crystal & symmetry & method & remark & top zone-centre optical mode [cm^-1] \\
\hline
MgSnN2 & I-42d, no. 122 & GGA-PBEsol & without LO-TO splitting & 636 \\
AsSeCl & P63mc, no. 186 & LDA & without LO-TO splitting & 294 \\
V11Cr & Cmmm, no. 65 & SevenNet-l3i5 (machine-learned potential) & without LO-TO splitting & 230 \\
Co2NiCu & I-4m2 & GGA-PBEsol & without LO-TO splitting & 281 \\